Computed values

According to optPBE-vdW, RhNiSi3Ge (Cm) (remark: doubtful: it includes the strain energy of another functional's geometry) has an energy per atom referenced to the Pm atomic arrangement of 8.839 meV atom⁻¹. At the HSE06 level, ordered Sr0.5Ca1.5Si0.5Ge0.5 (Pmc21) (remark: doubtful: it includes the strain energy of another functional's geometry) shows an energy per atom referenced to the Pm atomic arrangement of 0.454 meV atom⁻¹.